First-principles data

PBEsol predicts that t-phase (P42/nmc) HfO$_2$ with Al and Ge dopants on 12.5% and 6.25% of the cation sites and compensating vacancies on 3.12% of the O sublattice (zero pressure, one Hf$_{26}$Al$_4$Ge$_2$O$_{62}$ SQS) (remark: the same calculation in r2SCAN+rVV10 missed its lab check; the tetragonal cell is distorted, and is tetragonal only on average) has a mean static permittivity (at fixed strain) of 24.2, a lowest principal static permittivity (at fixed strain) of 20.0, a middle principal static permittivity (at fixed strain) of 24.3 and a highest principal static permittivity (at fixed strain) of 28.4. r2SCAN+rVV10 predicts that polar orthorhombic (Pca21) HfO2 with Cd on 6.25% of the cation sites and compensating vacancies on 3.12% of the O sites (stress-free, one quasi-random Hf30Cd2O62 cell) has a mean static permittivity (at fixed strain) of 20.5, a static permittivity along the long axis a (at fixed strain) of 18.7, a static permittivity along b (at fixed strain) of 21.3 and a static permittivity along the polar axis c (at fixed strain) of 21.4. r2SCAN+rVV10 gives cerium-doped tetragonal-phase HfO$_2$ (P42/nmc), doping level 6.25% of cation sites (epitaxially strained to the (001) plane of the polar phase at -2% biaxial strain, in its own lowest-energy orientation, single Hf$_{30}$Ce$_2$O$_{64}$ SQS) (remark: this method missed its lab check; functionals disagree widely) a mean static permittivity (at fixed strain) of 65.9, a static permittivity normal to the film (at fixed strain, with its fourfold axis along the film's normal) of 18.1, a lowest principal static permittivity (at fixed strain) of 18.1, a middle principal static permittivity (at fixed strain) of 75.5 and a highest principal static permittivity (at fixed strain) of 104.0. r2SCAN+rVV10 gives Sr-doped monoclinic Hf$_{0.5}$Zr$_{0.5}$O$_2$ (P21/c) with Sr on 3.12% of cation sites and charge-compensating vacancies on 1.56% of O sites (epitaxially strained to the (111) plane of the polar phase at 0% biaxial strain, in its own lowest-energy orientation, single Zr$_{16}$Hf$_{15}$SrO$_{63}$ SQS) (remark: not checked against measurements; the monoclinic phase is strongly distorted) a mean static permittivity (at fixed strain) of 31.5, a static permittivity normal to the film (at fixed strain, with its long axis at about 55° to the film's normal, its twofold axis at about 55° to the film's normal and the normal within its acute angle) of 25.3, a mean optical permittivity of 4.67, a lowest principal static permittivity (at fixed strain) of 17.0, a middle principal static permittivity (at fixed strain) of 24.4 and a highest principal static permittivity (at fixed strain) of 52.9. r2SCAN+rVV10 gives t-phase Hf$_{0.5}$Zr$_{0.5}$O$_2$ (P42/nmc) with 6.25% Er (cation-site basis) and 1.56% compensating O vacancies (O-site basis) (epitaxially strained to the (111) plane of the polar phase at -2% biaxial strain, in its own lowest-energy orientation, single Hf$_{15}$Zr$_{15}$Er$_2$O$_{63}$ SQS) (remark: this method missed its lab check; the tetragonal cell is distorted, and is tetragonal only on average) a mean static permittivity (at fixed strain) of 33.3, a static permittivity normal to the film (at fixed strain, with its fourfold axis at about 55° to the film's normal) of 37.8, a lowest principal static permittivity (at fixed strain) of 19.7, a middle principal static permittivity (at fixed strain) of 34.8 and a highest principal static permittivity (at fixed strain) of 45.4. LDA predicts that perovskite-type GdScO$_3$ ((001) film at +3% biaxial strain, space group Cc, pseudocubic axes a ≤ b, single domain at 0 K and fixed strain) (remark: not checked against measurements) has a mean static permittivity of 19.2, a static permittivity normal to the film of 17.8, a static permittivity along a of 19.9, a static permittivity along b of 20.0 and a static permittivity along c of 17.8. r2SCAN gives monoclinic ZrO$_2$, space group P21/c, with Lu on 6.25% and Nb on 6.25% of cation sites (zero pressure, one Zr$_{28}$Lu$_2$Nb$_2$O$_{64}$ SQS) a mean static permittivity (at fixed strain) of 20.8, a lowest principal static permittivity (at fixed strain) of 16.8, a middle principal static permittivity (at fixed strain) of 22.0 and a highest principal static permittivity (at fixed strain) of 23.7. LDA gives Gd-doped monoclinic HfO$_2$ (P21/c) with Gd on 6.25% of cation sites and charge-compensating vacancies on 1.56% of O sites (epitaxially strained to the (111) plane of the polar phase at -1% biaxial strain, in its own lowest-energy orientation, single Hf$_{30}$Gd$_2$O$_{63}$ SQS) (remark: not checked against measurements; the monoclinic phase is strongly distorted) a mean static permittivity (at fixed strain) of 23.9, a static permittivity normal to the film (at fixed strain, with its long axis at about 55° to the film's normal, its twofold axis at about 55° to the film's normal and the normal within its acute angle) of 24.2, a mean optical permittivity of 4.96, a lowest principal static permittivity (at fixed strain) of 17.5, a middle principal static permittivity (at fixed strain) of 22.7 and a highest principal static permittivity (at fixed strain) of 31.4.